formula  case  theory  remark  reaction energy E_rxn, non-interacting separate adsorbates [eV]
the reaction Ru(tmm)* + O* → Ru(CH2C(CH)CH2)* + OH* on Ru(10-11)  tmm: trimethylenemethane  optB88-vdW//rev-vdW-DF2  this method puts whole depositions too far uphill  0.39
reaction Mo(N(CH3)2)2* + H* → Mo(N(CH3)2)* + HN(CH3)2* on Mo(321)  -  RPBE//rev-vdW-DF2  this method puts whole depositions too far uphill  0.30